Computed values

Formula	Symmetry	System	Functional	Remark	Result
α-AlF3(01-12) at its sixfold site	-	top Al atom (originally bonded to 6 F) carrying 1 SCH3 (the surface has 1 F fewer), 1.92 nm² cell	r2SCAN+rVV10	-	q_Bader(Al) 2.61 e; Q_Bader(ligands, total) -0.70 e; outward displacement of the Al atom -0.12 Å; smallest bond length linking the aluminum atom to the surface 1.82 Å; N_b(Al–surface), remaining 5
SiC (carborundum)	P63mc	substitutional Ni on the Si site at the Si-core vacancy-type Frank partial, 4H polytype, b = 1/4[0001], line direction ⟨11-20⟩, fault plane (0001), lowest-energy core found, one defect every 12.3 Å along the line	HSE06 on r2SCAN geometries	not checked against measurements	ε(0/-1) − E_VBM in the bulk 0.82 eV; ε(-1/-2) − E_VBM in the bulk 2.28 eV
solid Cu(C8H23Si3)(C11H20N2) (C8H23Si3 has SMILES CC[Si-]([Si](C)(C)C)[Si](C)(C)C, C11H20N2 has SMILES CC(C)(C)n1[c-][n+](C(C)(C)C)cc1)	-	molecular crystal, space group P-1, 2 formula units per primitive cell	r2SCAN+rVV10//rev-vdW-DF2	the same calculation in rev-vdW-DF2 missed its lab check on differences between like compounds	sublimation energy excluding zero-point and thermal contributions 152.0 kJ/mol; molar sublimation enthalpy Δ_subH_m(298 K) 147.9 kJ/mol
NH3-assisted hydrolysis of the Si–N bond in the SiCN cluster model Si(CH2SiH3)(OH)2-NHSiH3 in aqueous solution	-	3 additional explicit water molecules, 1 M etchant, associative mechanism	B3LYP-D4/C-PCM	this method missed its lab check; ωB97M-V's Si-N barriers are far below those from measured etch rates	Gibbs energy change at 25 °C on going from the structure at the foot of the ωB97M-V barrier to the one at its top 83.1 kJ/mol
SiO2 film on Si3N4	-	Si atom (bonded to 4 N at 1.69 to 1.90 Å; 4.9 Å from the defect's centre; 2.4 Å into the amorphous Si3N4 from the interface) at a Si dangling bond (backed by three N) with Al in place of the Si (charge 0; 1.8 Å into the amorphous Si3N4 from the interface) in a stack	HSE06 ΔSCF	atoms' shifts narrowly missed their lab check; one small model of the interface; the frozen core made Si's shifts 12% too large in test molecules	ΔE_B(Si 2p) relative to the same atom in the defect-free system 0.00 eV
aqueous oxidation of the Si(OH)2-Si back bond at an edge site of an H-capped Si10 cluster modelling silicon (100), by H2O2 with NH3	-	multi-step oxidation pathway, 3 extra explicit waters, 1 mol L⁻¹ pre-associated etchant	ωB97M-V/SMD//B3LYP-D4	this method missed its lab check	Gibbs free energy barrier at 25 °C (largest rise from the reactants or any preceding minimum) 45.5 kJ/mol; log10 of the per-bond transition state theory rate in s⁻¹ at 25 °C with 1 M preformed etchant complex 4.8
Cu(111) (clean surface)	-	O atom (bonded to C and Hf, and to Cu of the surface; one of 2 alike) of intact adsorbed Hf(OtBu)4, at a coverage of 0.67/nm²	r2SCAN ΔSCF on r2SCAN+rVV10 geometries	its lab check passed, but had no case like this	O 1s core-level binding energy relative to E_F (calibrated against one experimental peak) 530.66 eV
β-Si3N4(0001) with 6.0 NH2/nm² and 6.0 NH/nm²	-	band of the Mo-N stretch of N bonded to two C and Mo (mixed with the skeletal bend at Mo bonded to four N; the higher in wavenumber of 2 such; one mode per cell) at the reacting site after the step N-H* + Mo(NtBu)2(NMe2)2 → N-Mo(NtBu)2(NMe2)* + HNMe2, cell area 1.5 nm²	r2SCAN+rVV10	not checked against measurements; the product may have lower forms	absolute IR intensity A per cell (E-field perpendicular to the surface) 0.1 km/mol
the reaction Si2Cl6* → 2 SiCl3* on Si-terminated C54-TiSi2(111) precovered with 8.8 CH3 per nm²	-	1.36 nm² cell	r2SCAN+rVV10//rev-vdW-DF2	the same calculation in rev-vdW-DF2 missed its lab check on clean surfaces' barriers; the surface itself rearranges; the layer rearranges into a higher form than its reference, and a lower one may exist; may include a further rebuilding of the surface; only an estimate, as no saddle converged	forward barrier E_a,fwd, referenced to the adsorbed reactant 4.69 eV; energy of the activated complex relative to the reactant in the gas phase 4.24 eV
oxygen vacancy (V_O) close to the interface of arsenic-terminated In0.5Ga0.5As(001) with Al2O3	-	1.8 Å into the amorphous Al2O3 from interface 1, the upper As-terminated (001) face of In0.5Ga0.5As against Al2O3, total charge 0, reaction: the O vacancy + H2 → 2 H on its cations	HISS	one path at one site in one model; an end point may not be fully relaxed; the path dips below its start; not checked against measurements	ΔE_IS vs. neutral site + H2(g) 0.57 eV
amorphous In-Zn-O with In:Zn = 1:2	-	O atom (bonded to 2 In and 2 Zn; 3.94 Å from the defect) (the lower in coupling of 2 such) at an O vacancy holding two H (charge +2; as one H on metal and a hydroxyl; the missing O was bonded to 2 In and 2 Zn; nearest metals In at 2.1 Å, Zn at 2.1 Å, Zn at 2.4 Å, In at 2.8 Å and Zn at 3.0 Å)	LAK on r2SCAN geometries	such values missed their lab check; a learned potential made the glass	oxygen-17 quadrupolar coupling C_Q -2.26 MHz
reaction of the F⁻ anion with SiF3–NHSi(CH3)3 (model compound for SiCN) that cleaves the Si–N linkage in water	-	3 additional explicit water molecules, 1 M etchant, associative mechanism	LC-ωPBE-D3(BJ)/SMD//B3LYP-D4	this method missed its lab check	ΔG(INT3, adduct) vs. separated reactants at 25 °C -42.4 kJ/mol; relative Gibbs energy of TS4 (Si-N bond breaking, 25 °C, separated reactants set to zero) -10.0 kJ/mol; Gibbs free energy change from the separated reactants to the product complex at 25 °C -34.4 kJ/mol